With r2SCAN ΔSCF, we obtain for substitutional Mg on the B site adjacent to antisite B on the N sublattice in h-BN (at the measured lattice, charge +1, atom: B with 2 N at 1.45 to 1.46 Å, 1.5 Å from the defect) (remark: such values missed their lab check, which had only other elements) a ΔE$_{B}$(B 1s) relative to the perfect crystal of -0.46 eV, an initial-state term of ΔE$_{B}$(B 1s) (defective minus perfect crystal) of 0.84 eV and a final-state contribution to the B 1s core-level shift relative to the perfect crystal of -1.30 eV.